PBEsol run on LaTaO4 (lanthanum orthotantalate) [I4_1/a], (001)-plane biaxial strain: +2.4% finished: E_strain = 12.02 meV per atom, average in-plane normal stress (+ tensile, − compressive) = 5.549 GPa
r²SCAN run on cubic diamond (carbon), -1% uniaxial deformation along [110] finished: E_strain = 2.253 meV per atom, uniaxial tensile stress (negative in compression) = -12.28 GPa